Computed values

Q: What does r2SCAN shifted to the HSE06 gap give for cubic Ba6PuO8 (barium plutonium oxide) (space group Fm-3m, cubic)?
A: The refractive index in the long-wavelength limit is 1.82, the ε_∞ is 3.32, the real refractive index (589 nm) is 1.85, the ν_d is 37, the photon energy at which the direct absorption coefficient reaches 1 μm⁻¹ is 3.55 eV and the calculated onset energy in excess of the band gap E_g is 0.34 eV.

Task: estimate the r2SCAN+U shifted to the HSE06 gap result for orthorhombic AlVF5 (aluminum vanadium fluoride) (space group Immm, orthorhombic).
Answer: refractive index in the long-wavelength limit 1.43, ε_∞ 2.05, real refractive index (589 nm) 1.44, static electronic birefringence 0.003, birefringence at 589 nm 0.003 and ν_d 96

Task: estimate the r2SCAN+rVV10 shifted to the HSE06 gap result for orthorhombic PaO2Br (space group Cmcm, orthorhombic).
Answer: refractive index in the long-wavelength limit 2.06, ε_∞ 4.25, real refractive index (589 nm) 2.13, static electronic birefringence 0.106, birefringence at 589 nm 0.142 and ν_d 20

Task: estimate the r2SCAN+U shifted to the HSE06 gap result for BaNiFeF7 (space group Cc).
Answer: refractive index in the long-wavelength limit 1.59, ε_∞ 2.53, real refractive index (589 nm) 1.61, static electronic birefringence 0.029, birefringence at 589 nm 0.035 and ν_d 41